Relaxed structures from a DFT study of Pd on Ge's site at the perfect screw dislocation in Ge (Fd-3m)

They can include metastable forms and reference structures, such as a clean host or a free molecule. Learned potentials proposed many of the starting structures, and made any amorphous part.

The defect in the dipole's cell (Ge575Pd), relaxed in r2SCAN:
576
Lattice="21.2816 -19.7002 2.0054 20.7081 19.7002 -2.014 0 0 16.0607" pbc="T T T"
Ge 30.174 10.248 -0.993
Ge 27.842 9.469 -0.758
Ge 13.863 6.914 -0.666
Ge 13.863 9.376 -0.731
Ge 25.526 6.191 -0.555
Ge 16.183 10.211 -0.585
Ge 23.175 10.284 -0.56
Ge 25.485 13.587 -0.598
Ge 18.555 6.14 -0.491
Ge 20.87 6.982 -0.477
Ge 20.856 9.443 -0.519
Ge 16.175 12.671 -0.545
Ge 23.163 12.746 -0.506
Ge 18.492 13.51 -0.465
Ge 18.59 3.682 -0.346
Ge 18.457 15.968 -0.318
Ge 20.768 16.823 -0.301
Ge 14.192 -0.473 0.045
Ge 16.45 0.382 -0.038
Ge 40.792 0.397 0.025
Ge 20.713 19.278 -0.041
Ge 5.836 0.469 0.089
Ge 30.082 0.512 0.294
Ge 14.117 -2.937 0.37
Ge 5.714 2.918 0.373
Ge 36.071 3.619 0.415
Ge 28.024 -2.839 0.475
Ge 33.759 2.748 0.543
Ge 8.047 3.67 0.625
Ge 11.838 -3.876 0.668
Ge 8.045 6.15 0.723
Ge 30.435 -7.015 0.836
Ge 11.826 -6.296 0.75
Ge 31.356 6.962 0.893
Ge 10.354 9.424 0.991
Ge 31.36 9.426 0.962
Ge 9.473 -6.989 1.091
Ge 10.359 6.955 1.079
Ge 32.745 -6.214 1.18
Ge 29.013 6.244 1.236
Ge 12.683 10.217 1.229
Ge 29.012 3.812 1.324
Ge 26.678 10.286 1.296
Ge 32.531 -3.772 1.372
Ge 7.06 -2.777 1.444
Ge 12.754 2.801 1.397
Ge 15.049 6.115 1.39
Ge 17.358 9.406 1.44
Ge 24.35 9.469 1.429
Ge 26.673 12.755 1.356
Ge 14.998 13.495 1.447
Ge 15.071 3.651 1.544
Ge 22.045 6.167 1.538
Ge 17.37 6.947 1.489
Ge 24.361 7.009 1.463
Ge 19.676 10.246 1.487
Ge 19.662 12.704 1.535
Ge 21.977 13.546 1.526
Ge 4.744 -3.644 1.572
Ge 26.718 2.909 1.592
Ge 34.922 -2.958 1.67
Ge 10.754 -0.567 1.672
Ge 19.766 2.858 1.697
Ge 22.074 3.706 1.676
Ge 21.939 16.004 1.674
Ge 34.923 -0.505 1.943
Ge 26.654 0.448 1.915
Ge 17.545 -0.451 2.03
Ge 24.394 -0.404 1.986
Ge 2.289 0.439 1.996
Ge 12.971 0.372 1.959
Ge 19.848 0.403 1.976
Ge 37.26 0.357 2.022
Ge 6.972 -0.342 2.119
Ge 20.032 -16.846 2.288
Ge 22.339 -15.99 2.303
Ge 22.251 -3.7 2.29
Ge 17.6 -2.909 2.271
Ge 24.566 -2.851 2.326
Ge 22.317 -13.531 2.434
Ge 19.956 -7.001 2.43
Ge 22.272 -6.158 2.434
Ge 15.291 -3.755 2.379
Ge 37.242 2.812 2.376
Ge 4.547 3.744 2.386
Ge 17.656 -12.768 2.481
Ge 24.633 -12.691 2.505
Ge 17.648 -10.305 2.529
Ge 24.63 -10.23 2.533
Ge 19.967 -9.462 2.479
Ge 15.302 -6.212 2.521
Ge 29.391 -3.652 2.471
Ge 15.336 -13.611 2.579
Ge 26.94 -6.932 2.584
Ge 10.624 -2.893 2.614
Ge 12.986 -9.5 2.742
Ge 26.947 -9.387 2.665
Ge 12.988 -7.048 2.744
Ge 32.559 3.63 2.682
Ge 29.266 -6.11 2.755
Ge 9.201 3.007 2.758
Ge 32.55 6.103 2.82
Ge 30.182 0.476 2.97
Ge 9.102 0.597 3.046
Ge 30.177 10.262 3.026
Ge 33.958 -7.022 3.213
Ge 8.298 -6.132 3.17
Ge 30.236 2.925 3.24
Ge 11.548 6.118 3.158
Ge 8.314 -3.657 3.287
Ge 11.553 3.646 3.307
Ge 27.853 7.007 3.296
Ge 13.857 9.414 3.283
Ge 27.848 9.471 3.28
Pd 31.528 -2.816 3.364
Ge 13.869 6.944 3.354
Ge 16.184 10.224 3.429
Ge 25.48 13.575 3.403
Ge 18.547 6.133 3.52
Ge 25.529 6.194 3.467
Ge 20.865 6.976 3.533
Ge 20.852 9.436 3.491
Ge 23.171 10.276 3.451
Ge 16.171 12.684 3.465
Ge 23.161 12.737 3.504
Ge 36.24 -3.745 3.613
Ge 3.537 -2.838 3.64
Ge 16.265 2.822 3.61
Ge 25.553 3.735 3.594
Ge 18.488 13.52 3.551
Ge 38.561 -2.907 3.705
Ge 23.246 2.889 3.705
Ge 18.579 3.672 3.663
Ge 18.452 15.98 3.696
Ge 20.762 16.828 3.718
Ge 28.004 -0.36 3.853
Ge 3.377 -0.393 3.992
Ge 21.017 -0.421 4.013
Ge 38.527 -0.449 3.96
Ge 16.311 0.374 3.982
Ge 23.303 0.434 3.981
Ge 40.831 0.403 4.003
Ge 20.691 19.282 4.001
Ge 13.991 -0.488 4.093
Ge 33.927 0.375 4.086
Ge 5.636 0.46 4.069
Ge 23.523 -16.807 4.28
Ge 18.851 -16.036 4.33
Ge 18.774 -3.73 4.294
Ge 21.083 -2.877 4.265
Ge 18.793 -6.188 4.432
Ge 25.835 -3.649 4.367
Ge 14.114 -2.937 4.383
Ge 28.214 -2.796 4.437
Ge 5.714 2.924 4.389
Ge 18.83 -13.572 4.468
Ge 25.813 -13.497 4.515
Ge 21.148 -12.724 4.452
Ge 21.142 -10.261 4.489
Ge 23.463 -9.418 4.525
Ge 16.477 -7.029 4.515
Ge 23.458 -6.954 4.466
Ge 31.785 -0.677 4.54
Ge 36.067 3.646 4.451
Ge 14.168 -12.79 4.636
Ge 16.481 -9.489 4.553
Ge 25.783 -6.111 4.555
Ge 11.78 -3.688 4.644
Ge 33.746 2.808 4.614
Ge 28.135 -12.673 4.684
Ge 14.166 -10.333 4.698
Ge 28.138 -10.211 4.691
Ge 7.993 3.865 4.678
Ge 30.468 -6.928 4.834
Ge 11.781 -6.168 4.751
Ge 8.004 6.288 4.752
Ge 30.465 -9.403 4.935
Ge 31.362 6.945 4.896
Ge 31.358 9.413 4.97
Ge 10.362 9.454 4.996
Ge 9.466 -6.97 5.116
Ge 32.793 -6.116 5.146
Ge 10.357 6.987 5.081
Ge 29.052 6.131 5.249
Ge 12.678 10.273 5.239
Ge 32.852 -3.632 5.262
Ge 26.66 10.309 5.306
Ge 7.07 -2.817 5.424
Ge 12.765 2.762 5.443
Ge 29.066 3.645 5.355
Ge 15.049 6.097 5.398
Ge 24.343 9.469 5.444
Ge 26.655 12.767 5.374
Ge 17.37 6.941 5.503
Ge 24.352 7.009 5.477
Ge 17.359 9.404 5.451
Ge 19.679 10.244 5.499
Ge 19.667 12.705 5.545
Ge 15.006 13.506 5.467
Ge 21.985 13.549 5.537
Ge 4.75 -3.663 5.571
Ge 26.729 2.906 5.603
Ge 15.08 3.628 5.561
Ge 22.037 6.171 5.551
Ge 35.157 -2.895 5.661
Ge 9.07 0.553 5.687
Ge 19.758 2.86 5.706
Ge 22.066 3.711 5.684
Ge 21.951 16.009 5.684
Ge 26.863 0.456 5.884
Ge 17.541 -0.455 5.992
Ge 6.855 -0.388 5.982
Ge 24.538 -0.394 5.99
Ge 35.217 -0.438 5.971
Ge 19.825 0.404 5.959
Ge 37.467 0.406 6.039
Ge 12.854 0.326 6.122
Ge 2.285 0.436 6.063
Ge 20.047 -16.842 6.294
Ge 22.353 -15.993 6.311
Ge 22.288 -3.689 6.292
Ge 17.592 -2.909 6.273
Ge 24.619 -2.842 6.324
Ge 22.33 -13.532 6.446
Ge 19.966 -6.991 6.448
Ge 15.286 -3.76 6.395
Ge 37.293 2.843 6.382
Ge 4.542 3.74 6.399
Ge 17.661 -12.754 6.501
Ge 24.645 -12.688 6.519
Ge 17.654 -10.293 6.546
Ge 24.639 -10.229 6.548
Ge 19.973 -9.451 6.497
Ge 15.302 -6.218 6.526
Ge 22.285 -6.147 6.451
Ge 15.342 -13.593 6.608
Ge 26.962 -6.943 6.605
Ge 29.316 -3.645 6.643
Ge 9.202 2.878 6.623
Ge 12.98 -9.498 6.725
Ge 26.964 -9.41 6.677
Ge 12.979 -7.037 6.707
Ge 32.513 3.642 6.744
Ge 29.286 -6.116 6.789
Ge 10.623 -3.021 6.777
Ge 32.529 6.116 6.848
Ge 30.174 10.249 7.034
Ge 10.724 -0.611 7.059
Ge 31.759 -0.591 7.118
Ge 33.948 -6.943 7.237
Ge 8.275 -6.128 7.194
Ge 11.527 6.119 7.159
Ge 8.271 -3.658 7.335
Ge 31.657 -3.007 7.275
Ge 11.512 3.643 7.285
Ge 13.861 6.927 7.346
Ge 27.842 7.019 7.256
Ge 13.859 9.394 7.271
Ge 27.84 9.472 7.261
Ge 30.203 2.877 7.407
Ge 16.182 10.215 7.44
Ge 25.482 13.586 7.432
Ge 18.554 6.142 7.537
Ge 25.528 6.188 7.47
Ge 20.854 9.444 7.51
Ge 23.173 10.285 7.469
Ge 16.177 12.675 7.479
Ge 23.16 12.747 7.524
Ge 3.558 -2.843 7.645
Ge 16.284 2.829 7.634
Ge 25.548 3.729 7.605
Ge 20.87 6.983 7.552
Ge 18.494 13.512 7.563
Ge 36.296 -3.742 7.653
Ge 38.594 -2.897 7.747
Ge 23.238 2.888 7.707
Ge 18.59 3.683 7.681
Ge 18.479 15.969 7.719
Ge 20.782 16.823 7.735
Ge 33.899 0.345 7.947
Ge 23.293 0.429 7.941
Ge 3.517 -0.394 8.014
Ge 20.99 -0.421 7.996
Ge 27.87 -0.386 8.03
Ge 38.542 -0.446 8.032
Ge 16.45 0.381 7.988
Ge 20.72 19.278 7.992
Ge 14.192 -0.474 8.072
Ge 40.821 0.411 8.051
Ge 5.835 0.469 8.118
Ge 23.516 -16.806 8.306
Ge 18.886 -16.007 8.34
Ge 18.773 -3.724 8.296
Ge 21.085 -2.875 8.262
Ge 18.785 -6.183 8.444
Ge 25.768 -3.661 8.413
Ge 14.116 -2.938 8.397
Ge 30.07 0.571 8.396
Ge 5.714 2.918 8.402
Ge 18.849 -13.553 8.479
Ge 25.812 -13.501 8.539
Ge 21.162 -12.714 8.462
Ge 21.149 -10.256 8.502
Ge 23.466 -9.416 8.539
Ge 16.469 -7.027 8.53
Ge 23.459 -6.958 8.483
Ge 28.087 -2.817 8.547
Ge 36.085 3.639 8.451
Ge 16.476 -9.486 8.569
Ge 25.779 -6.122 8.569
Ge 33.774 2.775 8.59
Ge 14.153 -12.772 8.657
Ge 14.149 -10.304 8.712
Ge 28.128 -10.209 8.739
Ge 11.836 -3.876 8.696
Ge 8.047 3.669 8.653
Ge 28.125 -12.663 8.752
Ge 11.825 -6.296 8.779
Ge 8.045 6.148 8.752
Ge 30.465 -6.962 8.873
Ge 31.353 6.974 8.923
Ge 30.463 -9.43 8.96
Ge 10.357 9.419 9.02
Ge 31.36 9.434 8.991
Ge 9.472 -6.989 9.119
Ge 10.359 6.952 9.106
Ge 32.78 -6.163 9.245
Ge 28.99 3.866 9.346
Ge 28.999 6.284 9.259
Ge 12.694 10.188 9.251
Ge 26.678 10.284 9.322
Ge 32.79 -3.692 9.394
Ge 12.752 2.801 9.423
Ge 15.046 6.118 9.408
Ge 26.673 12.754 9.384
Ge 7.055 -2.778 9.476
Ge 17.368 6.947 9.517
Ge 24.362 7.007 9.489
Ge 17.354 9.408 9.469
Ge 24.35 9.468 9.457
Ge 19.673 10.246 9.517
Ge 15.006 13.483 9.481
Ge 4.738 -3.646 9.604
Ge 26.713 2.92 9.622
Ge 15.07 3.652 9.566
Ge 22.045 6.166 9.566
Ge 19.657 12.705 9.568
Ge 21.973 13.545 9.559
Ge 35.114 -2.93 9.659
Ge 10.753 -0.568 9.701
Ge 19.766 2.858 9.724
Ge 22.074 3.705 9.701
Ge 21.932 16.001 9.718
Ge 26.634 0.456 9.936
Ge 35.012 -0.481 9.964
Ge 24.377 -0.397 10.015
Ge 2.293 0.437 10.029
Ge 12.972 0.371 9.986
Ge 19.848 0.403 10.001
Ge 37.322 0.381 10.049
Ge 17.545 -0.45 10.056
Ge 6.968 -0.344 10.149
Ge 20.046 -16.834 10.316
Ge 22.351 -15.982 10.332
Ge 22.24 -3.699 10.312
Ge 17.602 -2.908 10.292
Ge 24.543 -2.844 10.346
Ge 15.293 -3.753 10.404
Ge 37.265 2.83 10.405
Ge 4.545 3.737 10.417
Ge 22.324 -13.524 10.464
Ge 17.663 -12.758 10.512
Ge 24.638 -12.685 10.535
Ge 19.969 -9.457 10.509
Ge 19.957 -6.998 10.459
Ge 15.302 -6.21 10.549
Ge 22.271 -6.156 10.463
Ge 15.344 -13.597 10.612
Ge 17.652 -10.298 10.559
Ge 24.636 -10.224 10.564
Ge 26.955 -6.921 10.627
Ge 10.624 -2.894 10.643
Ge 26.952 -9.379 10.7
Ge 29.311 -3.65 10.685
Ge 32.552 3.647 10.718
Ge 12.987 -9.495 10.771
Ge 12.989 -7.044 10.773
Ge 29.293 -6.124 10.816
Ge 9.198 3.003 10.787
Ge 32.548 6.115 10.85
Ge 30.084 0.612 11.007
Ge 9.1 0.593 11.076
Ge 30.176 10.266 11.057
Ge 33.981 -7.063 11.244
Ge 8.298 -6.133 11.199
Ge 11.547 6.11 11.186
Ge 8.313 -3.657 11.316
Ge 30.199 3.019 11.272
Ge 11.552 3.639 11.335
Ge 27.846 7.02 11.331
Ge 13.861 9.39 11.314
Ge 27.845 9.48 11.313
Ge 31.611 -2.885 11.391
Ge 13.871 6.926 11.382
Ge 25.482 13.571 11.435
Ge 18.546 6.132 11.549
Ge 25.525 6.199 11.497
Ge 20.851 9.435 11.521
Ge 16.182 10.215 11.464
Ge 23.171 10.274 11.481
Ge 16.167 12.676 11.506
Ge 23.161 12.734 11.535
Ge 16.263 2.825 11.637
Ge 25.545 3.742 11.624
Ge 20.864 6.974 11.562
Ge 18.482 13.516 11.588
Ge 36.28 -3.76 11.657
Ge 38.584 -2.912 11.75
Ge 3.532 -2.843 11.679
Ge 23.24 2.893 11.735
Ge 18.579 3.671 11.692
Ge 18.43 15.974 11.755
Ge 20.746 16.823 11.766
Ge 27.954 -0.339 11.896
Ge 38.541 -0.454 11.998
Ge 3.374 -0.398 12.028
Ge 21.006 -0.42 12.042
Ge 16.311 0.376 12.01
Ge 23.289 0.439 12.012
Ge 40.839 0.401 12.04
Ge 20.683 19.277 12.042
Ge 13.992 -0.487 12.122
Ge 33.966 0.373 12.08
Ge 5.633 0.453 12.103
Ge 23.523 -16.81 12.312
Ge 18.763 -3.73 12.32
Ge 21.067 -2.876 12.287
Ge 18.868 -16.024 12.36
Ge 25.731 -3.646 12.418
Ge 14.117 -2.936 12.411
Ge 31.748 -0.568 12.35
Ge 5.709 2.916 12.421
Ge 18.837 -13.564 12.498
Ge 25.807 -13.506 12.545
Ge 21.152 -12.72 12.482
Ge 21.141 -10.26 12.519
Ge 16.475 -7.028 12.544
Ge 23.45 -6.958 12.496
Ge 18.789 -6.188 12.46
Ge 28.041 -2.781 12.518
Ge 36.071 3.646 12.476
Ge 16.481 -9.487 12.583
Ge 23.459 -9.419 12.555
Ge 25.768 -6.113 12.586
Ge 33.753 2.802 12.628
Ge 14.169 -12.783 12.667
Ge 28.127 -12.692 12.714
Ge 14.166 -10.328 12.729
Ge 28.126 -10.235 12.723
Ge 11.782 -3.687 12.672
Ge 7.989 3.853 12.709
Ge 11.782 -6.167 12.781
Ge 7.997 6.272 12.783
Ge 30.456 -6.992 12.893
Ge 31.359 6.951 12.928
Ge 30.453 -9.452 12.974
Ge 10.357 9.416 13.034
Ge 31.357 9.418 13.001
Ge 9.466 -6.968 13.147
Ge 10.352 6.958 13.115
Ge 32.81 -6.306 13.227
Ge 32.817 -3.889 13.319
Ge 29.044 6.152 13.29
Ge 12.683 10.197 13.293
Ge 26.662 10.307 13.343
Ge 29.048 3.674 13.401
Ge 15.048 6.095 13.435
Ge 26.657 12.765 13.408
Ge 7.072 -2.82 13.456
Ge 12.764 2.76 13.474
Ge 17.37 6.937 13.535
Ge 24.351 7.009 13.51
Ge 17.359 9.4 13.485
Ge 24.344 9.469 13.476
Ge 19.679 10.241 13.531
Ge 14.987 13.484 13.511
Ge 4.752 -3.667 13.605
Ge 26.715 2.921 13.638
Ge 15.081 3.626 13.594
Ge 22.036 6.171 13.583
Ge 19.667 12.702 13.579
Ge 21.985 13.547 13.569
Ge 35.086 -2.946 13.658
Ge 9.07 0.548 13.719
Ge 19.756 2.86 13.738
Ge 22.064 3.712 13.718
Ge 21.951 16.007 13.719
Ge 26.83 0.473 13.928
Ge 17.538 -0.452 14.024
Ge 35.176 -0.483 13.993
Ge 6.855 -0.391 14.014
Ge 24.511 -0.389 14.026
Ge 19.822 0.404 13.993
Ge 2.279 0.43 14.1
Ge 37.434 0.371 14.064
Ge 12.855 0.325 14.153
Ge 20.048 -16.845 14.326
Ge 22.353 -15.997 14.343
Ge 22.236 -3.692 14.329
Ge 17.591 -2.908 14.305
Ge 15.286 -3.758 14.427
Ge 24.542 -2.839 14.366
Ge 37.277 2.817 14.408
Ge 4.535 3.731 14.431
Ge 22.326 -13.537 14.477
Ge 17.66 -12.755 14.531
Ge 24.64 -12.697 14.55
Ge 19.968 -9.454 14.527
Ge 19.956 -6.995 14.478
Ge 22.271 -6.151 14.479
Ge 15.342 -13.594 14.638
Ge 17.651 -10.295 14.576
Ge 24.629 -10.239 14.577
Ge 26.942 -6.961 14.63
Ge 15.302 -6.216 14.558
Ge 29.241 -3.664 14.632
Ge 26.952 -9.426 14.706
Ge 12.979 -7.035 14.738
Ge 9.201 2.874 14.656
Ge 12.98 -9.496 14.756
Ge 29.261 -6.139 14.82
Ge 10.627 -3.022 14.808
Ge 32.51 3.632 14.76
Ge 32.526 6.108 14.874
Ge 31.723 -0.652 14.983
Ge 10.726 -0.613 15.09
Ge 8.277 -6.129 15.226
Ge 31.587 -3.068 15.23
Ge 11.528 6.111 15.196
Ge 33.96 -7.052 15.295
Ge 11.512 3.637 15.321
Ge 27.844 7.014 15.304
Ge 8.275 -3.659 15.367
Ge 30.206 2.85 15.422
Ge 25.544 3.734 15.645
Ge 36.177 -3.762 15.704
Ge 3.559 -2.844 15.677
Ge 16.284 2.829 15.669
Ge 23.235 2.89 15.743
Ge 38.511 -2.915 15.798
Ge 33.836 0.305 15.944
Ge 3.517 -0.395 16.047
Ge 20.987 -0.421 16.033
Ge 23.289 0.433 15.984
Ge 38.502 -0.461 16.071
Ge 27.854 -0.398 16.051
Ge 23.509 -16.813 16.339
Ge 18.762 -3.725 16.336
Ge 21.07 -2.875 16.307
Ge 18.871 -16.025 16.37
Ge 25.718 -3.68 16.421
Ge 18.84 -13.567 16.509
Ge 21.153 -12.725 16.492
Ge 21.14 -10.267 16.532
Ge 23.441 -6.97 16.509
Ge 18.783 -6.185 16.477
Ge 25.803 -13.512 16.57
Ge 16.474 -9.489 16.6
Ge 23.456 -9.427 16.568
Ge 16.467 -7.029 16.563
Ge 25.757 -6.137 16.591
Ge 14.15 -12.777 16.686
Ge 14.147 -10.308 16.742
Ge 28.114 -12.681 16.781
Ge 28.112 -10.233 16.767
Ge 30.445 -9.469 16.987
